Task: estimate the r²SCAN result for Sr3Zr2Se7 (I4/mmm).
Answer: density 4.726 g/cm³, mean distance to the nearest neighbour 2.767 Å, lattice constant a 5.206 Å, lattice constant c 25.88 Å and mean distance from the Zr site to its 5 nearest neighbours 2.605 Å

Task: estimate the PBEsol result for orthorhombic Hf4Ir (#72).
Answer: density 14.58 g/cm³, mean distance to the nearest neighbour 2.751 Å, lattice constant a 5.930 Å, lattice constant b 12.98 Å, lattice constant c 5.366 Å and mean distance from the Ir site to its 10 nearest neighbours 2.751 Å

Task: estimate the PBEsol result for SrMgSSe (R3m).
Answer: density 3.984 g/cm³, mean distance to the nearest neighbour 2.779 Å, lattice constant a 4.038 Å, lattice constant c 19.74 Å and mean distance from the Mg site to its 6 nearest neighbours 2.734 Å

Task: estimate the HSE06+D3 result for monoclinic HfSn2S4Se2 (#8).
Answer: density 5.274 g/cm³, mean distance to the nearest neighbour 2.566 Å, lattice constant a 13.92 Å, lattice constant b 3.685 Å, lattice constant c 9.010 Å and β of the conventional cell 106.9 °